DFT results

## FeGeO3 (Pmma), cell parameters taken from CuGeO3
rVV10 results
remark: doubtful: two programs disagree under rVV10
N(E) within ~0.2 eV of EF: 0.408 states/eV per atom

## A15 V3Si
MS-PBEl results
N(E) within ~0.2 eV of EF: 1.498 states/eV per atom

## MnFe2Ni (I4/mmm), +2% biaxial strain in the (001) plane
r2SCAN-L results
N(E) within ~0.2 eV of EF: 0.945 states/eV per atom
average electron speed at the Fermi level: 2.768 10⁵ m/s
spin polarisation in the vicinity of the Fermi level: -5.04 %
maximum spin magnetic moment on a single atom: 2.150 μB

## LaCuIn (P6_3/mmc)
DFT (PBEsol) results
N(E) within ~0.2 eV of EF: 0.835 states/eV per atom
Voigt–Reuss–Hill shear modulus: 25.88 GPa
isotropic Young's modulus in the Voigt–Reuss–Hill (VRH) scheme: 67.49 GPa
C11: 131.3 GPa
C12: 58.72 GPa
C13: 47.45 GPa

## CoMoCu (P4/nmm), cell parameters taken from TiMoCu
AM05 results
N(E) within ~0.2 eV of EF: 0.825 states/eV per atom

## Zr2NbRh (P4/mmm), on the lattice of Zr2NbAu
DFT (PBEsol) results
N(E) within ~0.2 eV of EF: 1.117 states/eV per atom
average electron speed at the Fermi level: 3.536 10⁵ m/s
free-carrier plasma energy averaged over all directions: 5.060 eV
basal-plane Drude plasma energy ħω_p: 5.250 eV
unscreened plasma frequency along c: 4.656 eV
mean ρ0 × λ over crystal directions: 8.427 10⁻¹⁶ Ω m²

## Pb3Ge2Sn (Imm2)
DFT-LDA results
N(E) within ~0.2 eV of EF: 0.193 states/eV per atom
Voigt–Reuss–Hill shear modulus: 20.48 GPa
isotropic Young's modulus in the Voigt–Reuss–Hill (VRH) scheme: 53.13 GPa
νH: 0.297
aggregate compressional wave velocity VP: 3.002 km/s
transverse acoustic velocity vT in polycrystalline form: 1.613 km/s

## Li2PdF3Br (Amm2)
AM05 results
N(E) within ~0.2 eV of EF: 0.446 states/eV per atom